DFT results

compound	symmetry	system	theory	remark	result
beta-arsenic tritelluride	R-3m, No. 166	-	r²SCAN+rVV10	-	shear modulus 23 GPa; E 55 GPa
Hf₃ZrN₄	Pm-3m, No. 221	-	r2SCAN meta-GGA	-	volume 11.7 Å^3/atom
Sc₂ZrN₂	Immm, No. 71	(011) face	r2SCAN meta-GGA	-	surface energy 1.65 J/m^2
In₄Se₃S	P6₃mc, No. 186	-	G0W0@r²SCAN, with spin-orbit coupling where it matters, at 300 K	-	n-type DOS effective mass md* at the G₀W₀ level 0.15 m_e
SrYScTe4	P2/m	-	r2SCAN meta-GGA	-	lattice thermal conductivity along the most conductive direction at 300 K (BTE, r2SCAN) 3.31 W/(m·K)
Zr₂SnSi₃	C222₁, No. 20	-	r2SCAN meta-GGA	-	formation energy -0.43 eV/atom
Y2RuGe2	C2/m	-	r2SCAN meta-GGA	the magnetic order is undecided	maximum on-site magnetic moment 0.06 μB; saturation magnetic polarisation Js 0.02 T; unsigned degree of spin polarisation at EF 26 %; E(lowest non-FM order) − E(FM) 2 meV per magnetic atom
ZrNbN	P4/nmm, No. 129	(001) face	r2SCAN meta-GGA	-	surface energy 1.77 J/m^2